DFT results

When orthorhombic CdZr3N (space group Cmcm) is calculated with GGA-PBEsol, the N(E) within ~0.2 eV of E_F is 0.560 states/eV per atom, the modulus of rigidity (Hill average) is 69.89 GPa, the VRH Young's modulus is 178.3 GPa, the polycrystalline Poisson's ratio ν (Hill average) is 0.276, the polycrystalline longitudinal elastic wave velocity v_l is 5.504 km/s and the isotropic aggregate V_S is 3.063 km/s.
When tetragonal Fe3GaZn2 (space group P4/mmm) is calculated with PBEsol+SOC (remark: doubtful), the N(E) within ~0.2 eV of E_F is 0.875 states/eV per atom.